Calculated properties

## graphite (carbon) (P6_3/mmc), 2D sheet, 3L
DFT-LDA results
cleavage energy E_cl: 0.2 J/m²

## Bi4Sb2Te9 (Cm), 2D sheet, 1-layer
PET-MAD-S 1.6+D3(BJ) (machine-learned potential) results
cleavage energy E_cl: 0.3 J/m²

## monoclinic indium(II) selenide, 2D sheet, 3L
PBE+D3(BJ) results
cleavage energy E_cl: 0.5 J/m²

## Janus PtSSe (P3m1), sheet, 2 layers
PBE+D3(BJ) results
cleavage energy E_cl: 0.7 J/m²

## Sb2Se2Te (R3m), 2D sheet, 2L
PBE+D3(BJ) results
cleavage energy E_cl: 0.5 J/m²

## GeSb2Se2Te2 (R3m), 2D sheet, 2L
rVV10 results
cleavage energy E_cl: 0.6 J/m²

## silver(I) nitrite (Imm2), 2D sheet, 3L
rVV10 results
cleavage energy E_cl: 0.6 J/m²

## VSSe (P6_3mc), 2D sheet, 2L
PBE+D3(BJ) results
cleavage energy E_cl: 0.6 J/m²

## YInTe2Cl2 (Pc), 2D sheet, 2L
PET-OMat-S+D3(BJ) (machine-learned potential) results
cleavage energy E_cl: 0.2 J/m²

## ZrSnS4 (P2/m), 2D sheet, 2L
r2SCAN+D3(BJ) results
cleavage energy E_cl: 0.3 J/m²

## PbSiCS (R3m), 2D sheet, 2L
PBEsol+D3 results
cleavage energy E_cl: 0.3 J/m²

## AlBCO (P3m1), sheet, 3 layers
rev-vdW-DF2 results
cleavage energy E_cl: 0.4 J/m²

## InSbSeTe2 (R3m), 2D sheet, 3L
PBE+D3(BJ) results
cleavage energy E_cl: 0.5 J/m²

## In2TeSe (R3m), sheet, 1 layer
DFT-LDA results
cleavage energy E_cl: 0.2 J/m²

## SbNbSe4 (P2/m), 2D sheet, 1-layer
PBE+D3(BJ) results
cleavage energy E_cl: 0.5 J/m²

## ordered In0.5Ga0.5Se (R3m), 2D sheet, 2L
PBE+D3(BJ) results
cleavage energy E_cl: 0.3 J/m²